Simulation summary

At the LAK level, rhombohedral MgCoO2 (No. 160) (remark: not the ground state) shows a largest local spin magnetic moment μ_spin of 2.643 Bohr magnetons. At the PBE level, LiNbO3-type manganese metastannate shows a largest local spin magnetic moment μ_spin of 4.348 Bohr magnetons. According to PBE+U, tetragonal ZnFeCoO4 (No. 91) has a largest local spin magnetic moment μ_spin of 4.290 Bohr magnetons. At the rev-vdW-DF2 level, rhombohedral Li2Mn3F8 (No. 166) shows a largest local spin magnetic moment μ_spin of 4.548 Bohr magnetons. According to PBE+U, orthorhombic Eu3WC7 (No. 63) has a largest local spin magnetic moment μ_spin of 6.740 Bohr magnetons. At the HSE03 level, an isolated sheet of iron diiodide (ε_biax = +2.4% in plane) shows a largest local spin magnetic moment μ_spin of 3.591 Bohr magnetons. At the r2SCAN level, K4Na2Mn2O7 (P21/c) shows a largest local spin magnetic moment μ_spin of 2.600 Bohr magnetons. At the PBE+U level, YCoO3 (Pnma) shows a largest local spin magnetic moment μ_spin of 0.000 Bohr magnetons. According to PBE+U, RbKMn2F10 (Pmc21) has a largest local spin magnetic moment μ_spin of 2.960 Bohr magnetons. At the r2SCAN level, rhombohedral Co3PO4F3 (No. 146) shows a largest local spin magnetic moment μ_spin of 2.700 Bohr magnetons. According to r2SCAN, CdMnSSe (Cm) (+1.2% shear strain between [010] and [001]) has a largest local spin magnetic moment μ_spin of 4.303 Bohr magnetons. According to LAK, elpasolite K2NaCrF6 has a largest local spin magnetic moment μ_spin of 2.838 Bohr magnetons. According to PBE+U, NaLiCrO3 (P1) has a largest local spin magnetic moment μ_spin of 2.140 Bohr magnetons. According to PBE, rhombohedral CrMn4Co10Ge5 (No. 166) has a largest local spin magnetic moment μ_spin of 3.070 Bohr magnetons. According to PBE+U, tetragonal EuFe4Si2 (No. 136) has a largest local spin magnetic moment μ_spin of 6.680 Bohr magnetons. At the r2SCAN level, tetragonal Ba2SrCr2O7 (No. 139) shows a largest local spin magnetic moment μ_spin of 2.080 Bohr magnetons. At the HSE06 level, Sr2WMoO6 (Fm-3m) (remark: doubtful: differences from other cells or methods may come from unequal k-meshes, smearings or other settings) shows a largest local spin magnetic moment μ_spin of 1.367 Bohr magnetons. At the r2SCAN level, monoclinic HfTi2VO8 (No. 6) (+2.4% [100] uniaxial strain, lateral dimensions fixed) shows a largest local spin magnetic moment μ_spin of 0.787 Bohr magnetons, an elastic strain energy of 5.037 meV/atom and a longitudinal stress in uniaxial tension (+) or compression (−) of 6.132 GPa. According to r2SCAN, orthorhombic MnNiVO4 (No. 63) has a largest local spin magnetic moment μ_spin of 4.490 Bohr magnetons. At the PBEsol level, hexagonal CsTiBr3 (No. 194) (+3% (0001) biaxial strain, out-of-plane dimension fixed) (remark: doubtful: the k-mesh, or the interpolation on it, may be too coarse) shows a largest local spin magnetic moment μ_spin of 1.055 Bohr magnetons. According to PBEsol, B2 MnPd (+1.5% (001) biaxial strain, out-of-plane dimension fixed) (remark: doubtful: the cells may differ in a second way, such as a distortion that only some of them made, so their differences needn't come from the stated change) has a largest local spin magnetic moment μ_spin of 3.831 Bohr magnetons. Experimentally, unstrained MnPd (P4/mmm) has an ordered moment of 4.4 μB (for Mn, neutron diffraction). According to PBE+U, trigonal Rb2Bi2Mn2O7 (No. 164) has a largest local spin magnetic moment μ_spin of 3.990 Bohr magnetons. At the PBE+U level, orthorhombic Gd2Ni17Si9 (No. 69) shows a largest local spin magnetic moment μ_spin of 6.890 Bohr magnetons. At the PBEsol level, rhombohedral ZnMn3O7 (No. 148) (+2% (0001) biaxial strain, out-of-plane dimension fixed) shows a largest local spin magnetic moment μ_spin of 2.458 Bohr magnetons, an elastic strain energy of 9.490 meV/atom and an average in-plane stress (tensile positive) of 7.454 GPa.